{"compound": "bilayer of GaSe-type Ga2SeTe (Se-Ga-Ga-Te from the bottom) in AbbA CaaC stacking", "system": "sites lettered from the bottom, anions in capitals", "method": "HSE06 on r²SCAN+rVV10 geometries", "remark": "not checked against measurements", "calculated band gap [eV]": 1.7}
{"compound": "Ce-substituted perovskite BaTiO₃ (1 Ce on Ti sites per 8 formula units)", "system": "stress-free, space group R3m", "method": "DFT (LDA)", "remark": "not checked against measurements", "calculated band gap [eV]": 2.4}